## Ta(N(CH3)2)3* on Al-terminated Al3Ta(110)
rev-vdW-DF2 results
minimum adsorbate–surface Ta–Al distance: 2.69 Å
minimum Ta(ads)-Ta(surf) bond distance: 2.88 Å
minimum adsorbate–surface N–Al distance: 2.01 Å
longest intra-adsorbate Ta-N bond length: 2.25 Å
longest intra-adsorbate C-N bond length: 1.48 Å